DFT results

crystal & space group & case & functional & result & measured \\
\hline
Sr2Pb & Pnma & - & r²SCAN+rVV10 & computed energy band gap 0.39 eV & - \\
GeBrCl & Pnma & - & DFT-r2SCAN & ε_inf 4.72 & - \\
NiAs-type TiS & - & - & r²SCAN+rVV10 & smallest principal value of the plasma frequency tensor 3.34 eV; highest Drude plasma frequency along any direction 3.40 eV; rms electron velocity at the Fermi level 2.89 10⁵ m/s; product of bulk resistivity and electron mean free path 15.0 10⁻¹⁶ Ω m²; product of bulk resistivity and mean free path along the most favourable axis 14.8 10⁻¹⁶ Ω m²; product of bulk resistivity and mean free path along the least favourable axis 15.0 10⁻¹⁶ Ω m² & - \\
Ti2WS8 & Pm & - & rev-vdW-DF2 & magnetization M 0.00 μB per atom & - \\
tetragonal K2SnTe5 & I4/mcm & temperature: 300 & Boltzmann equation in PET-MAD, on a structure that the potential relaxed and DFT didn't & directionally averaged lattice contribution to the thermal conductivity at room temperature (MLFF + BTE) 0.65 W/mK; lattice thermal conductivity along the most conductive direction at room temperature from the Boltzmann transport equation with a machine-learned potential 1.01 W/mK; MLIP-BTE phonon thermal conductivity at room temperature, minimised over all directions 0.47 W/mK; max-to-min anisotropy ratio of the phonon thermal conductivity at room temperature from BTE calculations with a machine-learned force field 2.17; isotopically pure mean κL at room temperature (MLIP, BTE) 0.65 W/mK; mean relative phonon linewidth at room temperature (BTE, machine-learning potential) 3.6 % & - \\
orthorhombic Lu2O2IBr & Pmm2 & - & DFT-r2SCAN & energy separation to the next band at the valence band maximum 1.35 eV; closest approach in energy of the next band to the lowest conduction band in the vicinity of the CBM 0.48 eV; smallest energy separation to the next band among states near the valence band maximum 1.17 eV; average in-plane hole effective mass (r2SCAN) 0.63 m0 & - \\
Ag2CuSbS4 & Pmn21 & - & DFT-r2SCAN & crystallographic density Dx 4.91 g/cm³; decomposition energy (negative if stable) 23 meV atom⁻¹; cohesive energy Ec 3.21 eV per atom & - \\
monoclinic FePS & P21/c & start: r²SCAN & GW (G0W0 from r²SCAN) & computed energy band gap 0.84 eV & band gap = 0.25 eV (arsenopyrite type, ceramic, thermal gap, from resistivity above 500 K, resistivity vs temperature) \\